Simulation summary

With r²SCAN+SOC, we obtain for the (110) surface plane of cubic MgScAu2 (Fm-3m, cubic) (14.0 Å film) (remark: doubtful: it includes the strain energy of another functional's geometry) a surface energy per unit area of 1.14 J/m².